Simulation summary

The reaction O-H* + HfCl4 → O-HfCl3* + HCl at a full inhibitor layer of 1,3-diisopropylimidazol-2-ylidene (bound by IiPr + H* → C9H17N2*; 0.7 per nm²) on a-SiO<sub>2</sub> slab with 4.1 surface OH per nm² (1.45 nm² cell, gas at 10 Pa) was studied in transition-state theory on r2SCAN+rVV10 (remark: not checked against measurements; one patch of a glass that a learned potential made; the slab has a lower form; with estimated vibrations), where its Arrhenius activation energy of the surface reaction starting from the adsorbed state at 250 °C equals 1.17 eV, its base-10 logarithm of the Arrhenius A factor for reaction from the adsorbed precursor state in s⁻¹ at 250 °C equals 13.1, its log10 of the surface reaction rate constant relative to the adsorbed state, k in s⁻¹, T = 250 °C equals 1.9, its log10 of the back-reaction rate constant in s⁻¹ at 250 °C equals 4.8, its Arrhenius activation energy of the gaseous product's desorption step, 250 °C equals 0.30 eV and its log10 A (s⁻¹) for desorption of the gaseous product at 250 °C equals 15.6. Within LC-ωPBE-D3(BJ)/SMD//B3LYP-D4, Ge-Ge bond breaking by HF in aqueous germanium etching (cluster model GeH(GeH<sub>3</sub>)(OH)-GeH<sub>3</sub>) (3 further explicit waters, etchant at 1 mol/L, direct path with no adduct) (remark: this method missed its lab check; the change with temperature is unreliable; ωB97M-V's barriers for Ge and SiGe are far above those from measured etch rates) is found to have a decadic logarithm of the Eyring–Polanyi rate per bond in s⁻¹ at 80 °C with etchant at 1 mol dm⁻³ of -10.5. Within HSE06 hybrid DFT, Zn on Si's site next to Zn on Si's site in diamond cubic Si (Fd-3m) (charge -1, spin 1/2, about C2h symmetry) (remark: probably depends on the cell's size) is found to have a total spin population on the Si atoms of 0.88 electrons and a total spin population on the Zn atoms of 0.12 electrons. Within r2SCAN on r2SCAN+rVV10 geometries, a surface Mo atom (bonded to 2 O and 10 Mo, and to F of the adsorbate; 1.2 Å below the adsorbate-free surface's top heavy atom; one of 2 alike) beside reacted MoF6 (split into F4Mo (on Mo and O) and 2 × F (on Mo)) on Mo(110)-(2×1) with 0.5 ML of O in threefold hollow sites (coverage 0.89 per nm²) (remark: other products may be lower) is found to have a ground-state Bader charge of Mo of 0.59 e, a final-state partial charge on Mo from Bader analysis, including the charge of the core hole of 0.15 e and a spread of the Mo 3d5/2 initial-state shifts across like atoms (highest minus lowest) of 0.06 eV. Within RPBE//rev-vdW-DF2, the reaction CH3C(C)CHC(CH2)CH3* → CH3C(C)CHC(CH)CH3* + H* on Ru(0001) (remark: not checked against measurements) is found to have a reaction energy E<sub>rxn</sub>, non-interacting separate adsorbates of -0.48 eV. An O atom (of a hydroxyl; neighbours Ga at 1.96 Å (which has 5 O), Ga at 1.99 Å (5 O); H at 0.982 Å; 0.98 Å from the defect) at interstitial H (charge -1; as a hydroxyl; nearest metals Ga at 2.6 Å, Zn at 2.6 Å, Ga at 2.7 Å, Zn at 2.7 Å and In at 3.0 Å) in melt-quenched amorphous InGaZnO<sub>4</sub> (quench rate 270 K/ps) was studied in LAK ΔSCF on r2SCAN geometries (remark: a learned potential made the glass; it may ionize in a larger cell; metals trap two of the electrons, and in HSE06 such forms are almost never as stable as charge +1; includes a lasting rearrangement of the glass; without the cell's charged background, about 0.2 eV higher per unit of positive charge), where its ΔBE(O 1s) relative to the O mean in the defect-free film equals 1.04 eV. Within r2SCAN+rVV10, one Y atom on free-standing monolayer h-BN with a single B vacancy (where it lands, in a periodic sheet of 71 atoms) is found to have a highest occupied eigenvalue aligned to the electrostatic vacuum potential on the atom's side of -4.90 eV and an energy of the lowest unoccupied state referenced to the atom-side vacuum level of -1.57 eV. the first transition state in the aqueous cleavage of the Si-Si bond of Si(SiH3)F2-SiH3 (a cluster model of silicon) by HF2⁻ with NH4⁺ (3 further explicit waters, etchant at 1 mol/L, its parts already together, associative path; at this point: Si-F forms) was studied in B3LYP-D4/C-PCM, where its length of the Si–Si bond to the leaving group equals 2.341 Å, its magnitude of the unstable-mode frequency equals 44 cm-1, its r(Si–F, forming) equals 2.217 Å and its angle between the forming bond and the leaving-group bond equals 77 deg. Within HISS, nitrogen at the oxygen position in β-gallium sesquioxide (C2/m, monoclinic) (on the O site with 3 Ga neighbours at a mean 1.91 Å, net spin 1 μB at charge +2 and 0 μB at charge +1, in a metastable form at charge +1) (remark: such values missed their lab check) is found to have a vertical PL energy, conduction band electron captured by the defect at q = +2 of 0.84 eV and a vertical defect-to-conduction-band transition energy, initial charge +1 of 4.64 eV. Within LAK on r2SCAN geometries, an In atom (neighbours O at 2.11, 2.15, 2.15, 2.19 and 2.25 Å; H at 2.17 Å; nearest metal Ga at 2.99 Å; 2.17 Å from the defect) at interstitial H (charge 0; as H on metal; nearest metals Zn at 1.9 Å, In at 2.2 Å, Ga at 2.2 Å, Ga at 3.1 Å and Ga at 3.3 Å) in amorphous multicomponent oxide with In, Ga and Zn cations in a mole ratio of 1:3:2 (remark: a learned potential made the glass; the structure isn't a minimum in HSE06; this form is never the stable one in HSE06) is found to have an integrated s spin density within the atom's PAW sphere of -0.008 electrons, a p spin population ρ<sub>p</sub> inside the atom's PAW sphere of -0.007 electrons and a net spin of d character in the atom's projector augmented-wave sphere of 0.003 electrons. the reaction (CH3)3CNH* → (CH3)3CN* + H* on Si-terminated Mo5Si3(110) was studied in rev-vdW-DF2 (remark: this method missed its lab check), where its forward activation barrier from the adsorbed reactant equals 1.22 eV. Within HSE06 on r2SCAN+rVV10 geometries, an unsupported 6-cation-layer (100) slab cleaved from ferroelectric o-Hf<sub>0.5</sub>Zr<sub>0.5</sub>O<sub>2</sub> (Pca21) (polar axis c, Hf and Zr in alternate planes, 1×2 cell, bare) (remark: not checked against measurements; the k-mesh can miss a band edge) is found to have an EA (bulk band edge, positive polar face) of 2.91 eV and an E<sub>ea</sub> relative to the bulk conduction-band edge (negatively polarised face) of 3.10 eV.